YNi2Cu4 (I4/mmm) (on the lattice of YNi2Zn4) was studied in HSE06, where its mean density of states in a window of roughly ±0.2 eV centred on E_F equals 0.356 states/eV per atom. CdHg2Cu2Te5 (No. 160) was studied in LDA, where its mean density of states in a window of roughly ±0.2 eV centred on E_F equals 0.511 states/eV per atom. V2W (No. 139) (in the Ta2W lattice) was studied in r2SCAN+SOC, where its mean density of states in a window of roughly ±0.2 eV centred on E_F equals 1.484 states/eV per atom and its average band velocity magnitude at E_F equals 2.884 10⁵ m/s. Within PBEsol, Sc2SbSe (No. 160) is found to have a mean density of states in a window of roughly ±0.2 eV centred on E_F of 0.643 states/eV per atom, an average band velocity magnitude at E_F of 2.964 10⁵ m/s, a shear modulus (VRH average) of 40.71 GPa, a VRH Young's modulus of 103.6 GPa, an elastic constant C11 of 116.9 GPa and an elastic constant C12 of 43.24 GPa.